Computed values

Formula  System  Method  Remark  Result
unsupported 6-cation-layer HfO2 (010) slab cleaved from the monoclinic P21/c phase  with 4 adsorbed H2O per face in a 26 Å² surface unit cell  HSE06 on r2SCAN+rVV10 geometries  not checked against measurements; some molecules are loosely bound and turn easily; sensitive to the arrangement of H; the k-mesh can miss a band edge  electron affinity measured from the bulk EC to the mean of the two surface vacuum levels 0.71 eV
unsupported 6-cation-layer Hf0.5Zr0.5O2 (010) slab cleaved from the monoclinic P21/c phase  alternate-plane Hf/Zr ordering, ε_biaxial = -1.5%, bare surfaces  one-shot HSE06 on r2SCAN+rVV10 orbitals and geometries  not checked against measurements; the k-mesh can miss a band edge  EA (bulk band edge, higher-vacuum-level surface) 3.47 eV; bulk-based EA of the surface with the lower E_vac 3.44 eV
free-standing brookite TiO2 nanosheet with (111) faces and 5 cation layers  orientation given in the axes of a 9.2 × 5.4 × 5.1 Å cell, both faces clean  r2SCAN+rVV10  not checked against measurements; the k-mesh can miss a band edge  electron affinity measured from the bulk EC to the mean of the two surface vacuum levels 4.89 eV
a free-standing (011) film of 8 cation layers cut from polar orthorhombic (Pca21) ZrO2  polar axis c, with 2 H2O taken up on each face per 38 Å² cell  r2SCAN+rVV10  not checked against measurements; it may have no barrier to the lower form; sensitive to the arrangement of H; only metastable; the k-mesh can miss a band edge  bulk-referenced electron affinity (positive polarization face) 0.48 eV; bulk-based EA of the negatively polarized surface 2.54 eV
a free-standing (11-20) film of 10 cation layers cut from wurtzite (P63mc) AlN  with 1 HF taken up on each face per 27 Å² cell  r2SCAN+rVV10  not checked against measurements; sensitive to the arrangement of H; the k-mesh can miss a band edge  electron affinity measured from the bulk EC to the mean of the two surface vacuum levels 2.40 eV
substrate-free SnO2 film (tetragonal rutile, P42/mnm) with (100) orientation and 6 layers of cations  2×1 surface supercell (30 Å²), each surface carrying 2 substitutional NH on O sites  r2SCAN+rVV10  not checked against measurements; sensitive to the arrangement of H; the k-mesh can miss a band edge  EA (bulk band edge, higher-vacuum-level surface) 5.43 eV; bulk-based EA of the surface with the lower E_vac 4.38 eV